Compound  System  Method  Remark  Quadrupole coupling C_Q of ²H [MHz]  Field-gradient asymmetry η
InGaZnO4 in a low-density amorphous state at 5.53 g/cm³  H atom (neighbours In at 1.88 Å (which has 4 O), In at 1.92 Å (5 O), In at 2.45 Å (4 O); nearest O at 2.34 and 2.46 Å) at an O vacancy holding two H (charge 0; as two H on metals; the missing O was bonded to 4 In; nearest metals In at 2.1 Å, In at 2.3 Å, In at 2.3 Å, In at 2.5 Å and Zn at 3.5 Å)  r²SCAN  such values missed their lab check, which had only other elements; a learned potential made the glass; the structure isn't a minimum in HSE06  0.039  0.45